With r2SCAN + SOC, we obtain for monoclinic Rb2SrPbCl6 (P21/c) a magnitude of the valence-band spin splitting of 0.00 meV, a spin-splitting parameter α of the valence band of 0.00 eV Å, a CB spin splitting of 0.00 meV and a linear spin-splitting coefficient of the conduction band of 0.00 eV Å.